First-principles data

tetragonal CaRh2Ge2 [I4/mmm, tetragonal] was studied in r2SCAN, where its 300 K resistivity of 8-nm-wide square nanowires from r2SCAN, corrected for spin-orbit interaction where applicable equals 22.5 μΩ·cm, its electron Drude lifetime τD at T = 300 K from r2SCAN, with spin–orbit correction if any equals 19.6 fs, its phonon contribution to the resistivity at 77 K from Ziman's formula with the r2SCAN functional and any spin-orbit coupling (SOC) correction equals 1.99 μΩ·cm, its plasma frequency ωp (r²SCAN, with any spin-orbit correction) equals 4.35 eV, its d ln ρe-ph/dT at T = 300 K (r2SCAN, SOC-corrected where applicable) equals 0.364 % per K and its ratio of worst-direction to best-direction resistivity in r2SCAN, after any SOC correction equals 1.92.
tetragonal BaGdSb [I4/mmm, tetragonal] was studied in r2SCAN, where its average volume per atom equals 36.7 Å³ per atom.
Within PBEsol, cubic BaBe13 [Fm-3c, cubic] is found to have a bulk elastic modulus of 92 GPa.
Within AMSET (on r2SCAN's bands), GaS [R-3m] is found to have a μe in the photodiode of 92.2 cm²/Vs and a hole drift mobility in the photodiode of 69.0 cm²/Vs.